First-principles data

When Co2PtAl4 [R3m, rhombohedral] (R3m configuration, 75% heteroatomic pairs) is calculated with r2SCAN, the N(E) within ~0.4 eV of EF is 0.432 states/eV per atom and the E_rel (reference: R-3m ordering, 100% unlike pairs) is -29.14 meV atom⁻¹.